Computed values

compound; system; functional; remark; result
substitutional defect N_S in an unsupported 1T-HfS2 sheet one monolayer thick; -; rev-vdW-DF2; "depends on the cell's size; not checked against measurements"; formation energy for q = 0, chemical potentials from N2 gas and α-S 1.33 eV
an isolated pair of neutral Na and Sn atoms; lowest electronic state found, relative to the separate atoms; scalar-relativistic PBE0; not checked against measurements; "V(r = 1.2 Å) 40.33 eV; V(r = 1.3 Å) 26.84 eV; V(r = 1.4 Å) 18.27 eV; V(r = 1.5 Å) 12.65 eV; V(r = 1.6 Å) 8.823 eV; V(r = 1.8 Å) 4.140 eV"